Calculated properties

LAK ΔSCF on r2SCAN geometries run on low-density a-InGaZnO4 (ρ = 4.75 g/cm³), Ga atom (with a share of the trapped electrons; neighbours O at 1.85, 1.97, 2.06 and 2.27 Å; nearest metal Zn at 2.74 Å; 1.43 Å from the defect) at an O vacancy (charge 0; the missing O was bonded to 2 In and 1 Ga; nearest metals Ga at 1.4 Å, In at 2.0 Å, In at 2.0 Å, Ga at 3.1 Å and Zn at 3.1 Å) (remark: not checked against measurements; a learned potential made the glass) finished: Ga 2p core-level shift (CLS) from the mean Ga binding energy in the pristine film = -0.71 eV
HSE06 hybrid DFT run on ordered Hf0.5Zr0.5O2 (Pc, no. 7), La_Hf-W_Hf pair, polar orthorhombic phase, Hf and Zr in alternate (001) planes, charge -1, spin 1, about C1 symmetry, nucleus: Zr with 7 O at 2.01 to 2.34 Å, 3.44 Å from the atom with the most spin (remark: hardly checked against measurements for such a metal; the isotropic part lacks core polarization) finished: anisotropic component (A∥ − A_iso)/2 of the ⁹¹Zr hyperfine tensor = -0.44 MHz